r2SCAN+rVV10 gives bis(cyclopentadienyl)nickel adsorbed on a full inhibitor layer of aniline (bound by aniline → C6H6N* + ½ H2; 1.9 per nm²) on Ru(0001) (clean surface) (slab cell with a surface area of 1.57 nm²) a minimum H(molecule)–Ru(surface) distance of 2.75 Å, a height of the precursor's Ni relative to the undisturbed layer's topmost non-H atom of 2.7 Å and a net Bader charge of the adsorbed molecule of -0.04 e.
r2SCAN+rVV10 predicts that H2 adsorbed on disordered RuO2 layer on Ru(0001), with 3.8 OH per nm² (a model of ruthenium's native oxide), carrying the product of O-H* + MoOF4 → O-MoOF3* + HF (1.57 nm² cell) (remark: one patch of a glass that a learned potential made) has a minimum H(molecule)–Ru(surface) distance of 2.89 Å and a net Bader charge of the adsorbed molecule of 0.01 e.